## AlRh2Ta (space group P4/mmm), (110) surface, t_film = 10.2 Å
r²SCAN+SOC results
specific surface energy: 2.5 J/m^2

## In5Pd6Zn (space group C2/m), (010) surface, t_film = 20.5 Å
BEEF-vdW results
remark: doubtful: it includes the strain energy of another functional's geometry
specific surface energy: 0.7 J/m^2

## Pd3Te2 (space group Cmcm), (110) surface, t_film = 3.7 Å
HSE06 results
remark: doubtful: it includes the strain energy of another functional's geometry
specific surface energy: 0.7 J/m^2

## BBaCuSe3 (space group C2/m), (100) surface, t_film = 10.3 Å
HSE12s+SOC results
remark: doubtful: it includes the strain energy of another functional's geometry
specific surface energy: 0.3 J/m^2

## GeNiTa (space group Pnma), (100) surface, t_film = 6.2 Å
r2SCAN results
specific surface energy: 2.8 J/m^2

## C3N2Ti8 (space group C2/m), (110) surface, t_film = 10.2 Å
GAM results
remark: doubtful: it includes the strain energy of another functional's geometry
specific surface energy: 2.3 J/m^2

## Ag2CuMg (space group Fm-3m), (110) surface, t_film = 8.9 Å
HSE12s results
remark: doubtful: it includes the strain energy of another functional's geometry
specific surface energy: 0.9 J/m^2

## CuP2Zr (space group P4/nmm), (100) surface, t_film = 8.9 Å
HSE06 results
remark: doubtful: it includes the strain energy of another functional's geometry
specific surface energy: 1.5 J/m^2

## FePd3Ti4 (space group P4/mmm), (110) surface, t_film = 4.0 Å
EAM (force field) results
specific surface energy: 1.6 J/m^2

## MgAuZn2 (space group I-4m2), (100) surface, 12.2 Å film
HSEsol+SOC results
remark: doubtful: it includes the strain energy of another functional's geometry
specific surface energy: 1.1 J/m^2

## Ti8Zn (space group I4/mmm), (001) surface, t_film = 7.8 Å
r2SCAN results
specific surface energy: 1.8 J/m^2

## CaCo2P2 (space group I4/mmm), (100) surface, t_film = 7.6 Å
PBEsol results
specific surface energy: 1.5 J/m^2

## SbSc4Te3 (space group I4/mmm), (100) surface, t_film = 11.6 Å
LDA results
remark: doubtful: it includes the strain energy of another functional's geometry
specific surface energy: 0.6 J/m^2

## SrCoNi2 (space group R-3m), (11-20) surface, 8.0 Å film
r2SCAN results
specific surface energy: 1.4 J/m^2

## As2PdZr (space group P4/nmm), (100) surface, t_film = 5.8 Å
PET-OMat-S (machine-learned potential) results
specific surface energy: 1.1 J/m^2

## NiSn5Y3 (space group P-62m), (10-10) surface, t_film = 13.3 Å
r²SCAN+rVV10 results
specific surface energy: 0.7 J/m^2

## monoclinic HfO2 (space group P21/c), (110) surface, 3.6 Å film
LDA results
remark: doubtful: it includes the strain energy of another functional's geometry
specific surface energy: 1.4 J/m^2

## HfO4V (space group C2/m), (100) surface, t_film = 6.0 Å
vdW-DF-cx results
remark: doubtful: it includes the strain energy of another functional's geometry
specific surface energy: 0.8 J/m^2

## FeGaMnNi (space group F-43m), (110) surface, t_film = 4.0 Å
LDA results
remark: doubtful: it includes the strain energy of another functional's geometry
specific surface energy: 2.8 J/m^2

## As2K5Rb (space group P3m1), (11-20) surface, t_film = 14.4 Å
LDA results
remark: doubtful: it includes the strain energy of another functional's geometry
specific surface energy: 0.3 J/m^2

## half-Heusler BiNiSc, (110) surface, t_film = 4.4 Å
LDA results
remark: doubtful: it includes the strain energy of another functional's geometry
specific surface energy: 1.3 J/m^2

## HfTiN2 (space group R-3m), (11-20) surface, 9.3 Å film
HSE06 results
remark: doubtful: it includes the strain energy of another functional's geometry
specific surface energy: 2.8 J/m^2

## Ag4Cu (space group C2/c), (001) surface, t_film = 9.2 Å
LDA results
remark: doubtful: it includes the strain energy of another functional's geometry
specific surface energy: 1.4 J/m^2

## Nb6PdV (space group I4/mmm), (100) surface, t_film = 4.6 Å
HSE06 results
remark: doubtful: it includes the strain energy of another functional's geometry
specific surface energy: 2.3 J/m^2